Computed values

crystal, symmetry, case, functional, result
orthorhombic ordered Hf₀.₂₅Ti₀.₇₅Si₂, #38, under biaxial strain of -1% in the (100) plane, GGA-PBEsol, electronic DOS in a window of about ±0.4 eV centered on the Fermi energy 0.271 states/eV per atom; E_strained − E_unstrained 2.872 meV atom⁻¹; average of the two in-plane principal stresses (tension taken as positive) -2.750 GPa
HfSn5O6, P-6, -, LAK, electronic DOS in a window of about ±0.4 eV centered on the Fermi energy 0.147 states/eV per atom